Simulation summary

hexagonal LaMgSn (space group #194)
functional: r²SCAN
states at the Fermi level: 0.22 per eV per atom

tetragonal Pd₉SnTa₂ (space group #123)
functional: r²SCAN
states at the Fermi level: 0.59 per eV per atom

monoclinic CeFeH₈Li₂ (space group #10)
functional: r²SCAN
states at the Fermi level: 0.16 per eV per atom

cubic Er₄Ge₆Os₇ (space group #229)
functional: r²SCAN
states at the Fermi level: 0.88 per eV per atom